Calculated properties

With DD-RSH-CAM, we obtain for a substitutional Sc impurity at the Ge site (Sc_Ge) in rutile GeO2 [P4_2/mnm] a nearest-neighbour distance dNN of Sc (neighbour: O), charge +1 of 1.94 Å, an off-center distance of the Sc dopant, charge state +1 of 0.26 Å, a nearest-neighbour distance dNN of Sc (neighbour: O), charge 0 of 1.95 Å, an off-center distance of the Sc dopant, charge state 0 of 0.14 Å, a nearest-neighbour distance dNN of Sc (neighbour: O), charge -1 of 2.03 Å and an off-center distance of the Sc dopant, charge state -1 of 0.00 Å.